Mg at the fcc Rh Σ5 (210)[001] symmetric tilt GB, ground-state solute position, one solute per 0.81 nm² of boundary
functional: r2SCAN
minimum Mg-Rh distance from the solute: 2.81 angstrom
Bader charge of the Mg solute: 1.61 e
V_Vor(Mg solute): 16.7 Å³